Calculated properties

* scheelite CaWO₄(112)/hexagonal CdSe(10-10), fit 2: r2SCAN+rVV10 with HSE06 band edges valence band offset of CaWO₄ with respect to CdSe -2.85 eV, conduction band offset of CaWO₄ with respect to CdSe 1.27 eV
* cubic RbF(100)/orthorhombic AgCu₂PS₄(010): r2SCAN+rVV10 with HSE06 band edges valence band offset of RbF with respect to AgCu₂PS₄ -3.18 eV, conduction band offset of RbF with respect to AgCu₂PS₄ 2.07 eV
* cubic Ba₂MgWO₆(100)/monoclinic Al₂O₃(100): r2SCAN+rVV10 with HSE06 band edges valence band offset of Ba₂MgWO₆ with respect to Al₂O₃ -0.293 eV, conduction band offset of Ba₂MgWO₆ with respect to Al₂O₃ -2.64 eV
* Fm-3m NaCl(110) on Cc Ga2Se3(010): r2SCAN+rVV10 with HSE06 band edges valence band offset of NaCl with respect to Ga₂Se₃ -2.69 eV, conduction band offset of NaCl with respect to Ga₂Se₃ 1.94 eV
* rhombohedral KPrS₂(0001)/hexagonal MoSe₂(0001): r2SCAN+rVV10 with HSE06 band edges (remark: 4f levels left out) valence band offset of KPrS₂ with respect to MoSe₂ 0.685 eV, conduction band offset of KPrS₂ with respect to MoSe₂ 2.36 eV
* I41/amd TiO2(112) on Pm-3m SrMnO3(100): r2SCAN+rVV10 with HSE06 band edges valence band offset of TiO₂ with respect to SrMnO₃ -0.552 eV, conduction band offset of TiO₂ with respect to SrMnO₃ 1.09 eV
* Fd-3m Ge(100) on Pn-3m SiC2N4(100), fit 2: r2SCAN+rVV10 with HSE06 band edges valence band offset of Ge with respect to SiC₂N₄ 2.30 eV, conduction band offset of Ge with respect to SiC₂N₄ -2.59 eV
* cubic KMgF₃(100)/tetragonal Ga₂AsP(001) [zincblende (100)]: r2SCAN+rVV10 with HSE06 band edges valence band offset of KMgF₃ with respect to Ga₂AsP -4.87 eV, conduction band offset of KMgF₃ with respect to Ga₂AsP 3.17 eV
* trigonal Pd₃P₂S₈(0001)/hexagonal BN(0001): r2SCAN+rVV10 with HSE06 band edges valence band offset of Pd₃P₂S₈ with respect to BN -0.330 eV, conduction band offset of Pd₃P₂S₈ with respect to BN -3.32 eV
* trigonal CaSb₂O₆(10-11)/tetragonal Bi₂O₂Se(112): r2SCAN+rVV10 with HSE06 band edges valence band offset of CaSb₂O₆ with respect to Bi₂O₂Se -2.84 eV, conduction band offset of CaSb₂O₆ with respect to Bi₂O₂Se 1.01 eV
* Fm-3m NaBr(100) on Immm CsS(101), fit 3: r2SCAN+rVV10 with HSE06 band edges valence band offset of NaBr with respect to CsS -2.79 eV, conduction band offset of NaBr with respect to CsS -0.151 eV
* cubic BaF₂(110)/tetragonal Ba₂CaWO₆(112): r2SCAN+rVV10 with HSE06 band edges valence band offset of BaF₂ with respect to Ba₂CaWO₆ -2.40 eV, conduction band offset of BaF₂ with respect to Ba₂CaWO₆ 2.19 eV
* monoclinic As₂Se₃(010)/orthorhombic Sr₂SnS₄(100): r2SCAN+rVV10 with HSE06 band edges valence band offset of As₂Se₃ with respect to Sr₂SnS₄ 0.311 eV, conduction band offset of As₂Se₃ with respect to Sr₂SnS₄ -1.31 eV
* Fm-3m NaCl(100) on Fm-3m LiCl(100): r2SCAN+rVV10 with HSE06 band edges valence band offset of NaCl with respect to LiCl 0.350 eV, conduction band offset of NaCl with respect to LiCl -0.858 eV
* cubic RbCl(100)/tetragonal Zr₃GeO₈(001): r2SCAN+rVV10 with HSE06 band edges valence band offset of RbCl with respect to Zr₃GeO₈ 0.293 eV, conduction band offset of RbCl with respect to Zr₃GeO₈ 0.870 eV
* Pa-3 ZnSe2(100) on Pa-3 MgSe2(100): r2SCAN+rVV10 with HSE06 band edges valence band offset of ZnSe₂ with respect to MgSe₂ 0.828 eV, conduction band offset of ZnSe₂ with respect to MgSe₂ -0.185 eV
* trigonal BaMg₂As₂(0001)/cubic ZnSe(110): r2SCAN+rVV10 with HSE06 band edges valence band offset of BaMg₂As₂ with respect to ZnSe 0.448 eV, conduction band offset of BaMg₂As₂ with respect to ZnSe -0.320 eV
* rock-salt LuN(100)/TiSi2-type RuAl₂(001): r2SCAN+rVV10 with HSE06 band edges valence band offset of LuN with respect to RuAl₂ -1.27 eV, conduction band offset of LuN with respect to RuAl₂ -0.802 eV
* rhombohedral RbDyO₂(10-14)/cubic ZnS(110): r2SCAN+rVV10 with HSE06 band edges (remark: 4f levels left out) valence band offset of RbDyO₂ with respect to ZnS -0.684 eV, conduction band offset of RbDyO₂ with respect to ZnS 0.949 eV
* cubic BaSnO₃(100)/P-AuBr(001), fit 2: r2SCAN+rVV10 with HSE06 band edges valence band offset of BaSnO₃ with respect to AuBr 0.190 eV, conduction band offset of BaSnO₃ with respect to AuBr 0.271 eV
* cubic SrO(100)/trigonal CaMg₂N₂(0001): r2SCAN+rVV10 with HSE06 band edges valence band offset of SrO with respect to CaMg₂N₂ -2.25 eV, conduction band offset of SrO with respect to CaMg₂N₂ -0.786 eV
* ε-GaSe(0001)/palmierite-type Ba₃V₂O₈(0001): r2SCAN+rVV10 with HSE06 band edges valence band offset of GaSe with respect to Ba₃V₂O₈ 0.327 eV, conduction band offset of GaSe with respect to Ba₃V₂O₈ -3.23 eV
* cubic CaS(100)/tetragonal Ga₂AsP(100) [zincblende (110)], fit 2: r2SCAN+rVV10 with HSE06 band edges valence band offset of CaS with respect to Ga₂AsP -1.11 eV, conduction band offset of CaS with respect to Ga₂AsP 0.524 eV
* Fm-3m Rb2O(100) on Cmc21 Rb2S3(010): r2SCAN+rVV10 with HSE06 band edges valence band offset of Rb₂O with respect to Rb₂S₃ 0.439 eV, conduction band offset of Rb₂O with respect to Rb₂S₃ 0.790 eV
* P42/mnm MgF2(110) on Pnma TcP3(100): r2SCAN+rVV10 with HSE06 band edges valence band offset of MgF₂ with respect to TcP₃ -5.92 eV, conduction band offset of MgF₂ with respect to TcP₃ 2.76 eV
* Fm-3m BaSe(100) on Fm-3m Na2Se(110), fit 2: r2SCAN+rVV10 with HSE06 band edges valence band offset of BaSe with respect to Na₂Se 0.414 eV, conduction band offset of BaSe with respect to Na₂Se 0.135 eV
* fluorite CaF₂(111)/scheelite CaWO₄(101), fit 2: r2SCAN+rVV10 with HSE06 band edges valence band offset of CaF₂ with respect to CaWO₄ -2.22 eV, conduction band offset of CaF₂ with respect to CaWO₄ 1.69 eV
* P3221 SiO2(10-10) on P42/mnm Bi2MgO6(101): r2SCAN+rVV10 with HSE06 band edges valence band offset of SiO₂ with respect to Bi₂MgO₆ -1.34 eV, conduction band offset of SiO₂ with respect to Bi₂MgO₆ 5.45 eV
* cubic PbS(100)/cubic AgBr(100), fit 2: r2SCAN+rVV10 with HSE06 band edges valence band offset of PbS with respect to AgBr 0.777 eV, conduction band offset of PbS with respect to AgBr -0.724 eV
* hexagonal AlN(11-20)/trigonal GaPO₄(10-10): r2SCAN+rVV10 with HSE06 band edges valence band offset of AlN with respect to GaPO₄ 0.636 eV, conduction band offset of AlN with respect to GaPO₄ -0.433 eV
* cubic NaF(100)/pyrochlore Gd₂Ti₂O₇(100): r2SCAN+rVV10 with HSE06 band edges (remark: 4f levels left out) valence band offset of NaF with respect to Gd₂Ti₂O₇ -2.72 eV, conduction band offset of NaF with respect to Gd₂Ti₂O₇ 1.62 eV
* I41/amd TiO2(101) on I4/mmm K2HgO2(110): r2SCAN+rVV10 with HSE06 band edges valence band offset of TiO₂ with respect to K₂HgO₂ -0.380 eV, conduction band offset of TiO₂ with respect to K₂HgO₂ -0.0744 eV